Simulation summary

hybrid DFT (HSE06) predicts that monoclinic Cs2CeAc2S6 (space group C2/m, no. 12) has a calculated bandgap of 2.53 eV.
hybrid DFT (HSE06) predicts that triclinic C6H6N4O3Pb (space group P-1, no. 2) has a calculated bandgap of 3.60 eV.
DFT (r2SCAN) predicts that monoclinic Y3Co2Sn4 (space group C2/m, no. 12) has a calculated bandgap of 0.00 eV.
hybrid DFT (HSE06) gives orthorhombic CaCrO(AsO4) (space group P2_12_12_1, no. 19) a calculated bandgap of 3.64 eV.
DFT (r2SCAN) predicts that ScCo4P2 (space group P42/mnm) has a calculated bandgap of 0.00 eV.
hybrid DFT (HSE06) gives hexagonal Ag5Cu3F12 (space group P-62m, no. 189) a calculated bandgap of 0.00 eV.
hybrid DFT (HSE06) gives monoclinic BaCuTaSe4 (space group P2_1/m, no. 11) a calculated bandgap of 1.74 eV.
hybrid DFT (HSE06) predicts that trigonal Li2Mg(SeO3)2 (space group P-3, no. 147) has a calculated bandgap of 5.36 eV.
hybrid DFT (HSE06) gives rock-salt CdSe a calculated bandgap of 0.35 eV. Experimentally, CdSe (phase not stated) has a band gap of 1.7 eV (bulk macrocrystals).
DFT (r2SCAN) gives monoclinic Ti4Rh3Pd2 (space group C2/m, no. 12) a calculated bandgap of 0.00 eV.
hybrid DFT (HSE06) gives rhombohedral LaI2F (space group R3m, no. 160) a calculated bandgap of 3.71 eV.
hybrid DFT (HSE06) gives tetragonal Rb2KCd2Cl7 (space group I4/mmm, no. 139) a calculated bandgap of 3.92 eV.
hybrid DFT (HSE06) predicts that orthorhombic LaEu3V4O16 (space group C222, no. 21) has a calculated bandgap of 3.34 eV.
hybrid DFT (HSE06) predicts that C8H8HoNO9 (space group P-1) (remark: 4f levels left out) has a calculated bandgap of 3.83 eV.
DFT (r2SCAN) gives tetragonal Mg4Cu3 (space group I4/mmm, no. 139) a calculated bandgap of 0.00 eV.
hybrid DFT (HSE06) gives rhombohedral Rb2NaSc3F12 (space group R-3m, no. 166) a calculated bandgap of 8.34 eV.
hybrid DFT (HSE06) predicts that Li4CePu3S8 (space group R-3m) has a calculated bandgap of 2.32 eV.
hybrid DFT (HSE06) gives rhombohedral SrBi2O3(TeO3) (space group R3, no. 146) a calculated bandgap of 3.72 eV.
hybrid DFT (HSE06) predicts that triclinic C11H9N5OS (space group P-1, no. 2) has a calculated bandgap of 4.29 eV.
hybrid DFT (HSE06) predicts that CsCoCrF6 (space group C2/m) has a calculated bandgap of 3.67 eV.
hybrid DFT (HSE06) gives monoclinic Na2PuS3 (space group C2/m, no. 12) a calculated bandgap of 1.56 eV.
hybrid DFT (HSE06) predicts that monoclinic Ca3UN4 (space group P2/c, no. 13) has a calculated bandgap of 2.89 eV.
DFT (r2SCAN) gives orthorhombic LaNi2Al3 (space group Cmcm, no. 63) a calculated bandgap of 0.00 eV.
DFT (r2SCAN) gives ScCuSi2 (space group Cmcm) a calculated bandgap of 0.00 eV.